{"compound": "MgSnO₂", "space_group": "P4mm, No. 99", "method": "PBE+D3(BJ)", "cell length a [Å]": 3.865, "c-axis length [Å]": 4.577, "theoretical density [g/cm3]": 4.251, "average nearest-neighbor distance [Å]": 2.055}
{"compound": "ordered Cd₀.₅Zn₀.₅O", "space_group": "P4/mmm, No. 123", "system": "on the lattice of MgZnO2", "method": "GGA-PBE", "lowest zone-centre optic mode frequency (negative when imaginary) [cm^-1]": 88.51}
{"compound": "MgPdO2", "space_group": "Pmna", "method": "SevenNet-0 (machine-learned potential)", "lowest zone-centre optic mode frequency (negative when imaginary) [cm^-1]": 103.4}
{"compound": "YAlBN₃", "space_group": "P3m1, No. 156", "method": "r²SCAN", "direction-averaged hole mass mh (harmonic mean) [m_e]": 1.104}
{"compound": "CuWSe₄", "space_group": "P2/m, No. 10", "method": "rev-vdW-DF2", "enthalpy of formation [eV per atom]": -0.15}
{"compound": "ZnNi₂O₄", "space_group": "Imma, No. 74", "method": "MACE-MPA-0 (machine-learned potential)", "remark": "doubtful", "cell volume per atom [Å³ per atom]": 10.2}
{"compound": "AgInS2", "space_group": "R-3m", "system": "on the lattice of AgBiS2", "method": "GGA-PBE", "average nearest-neighbor distance [Å]": 2.794, "In-site bond length averaged over the 6 nearest neighbours [Å]": 2.761}
{"compound": "ordered Hf₀.₅Ti₀.₅RuO₄", "space_group": "P4mm, No. 99", "method": "optB88-vdW", "remark": "doubtful", "direction-averaged hole mass mh (harmonic mean) [m_e]": 2.740}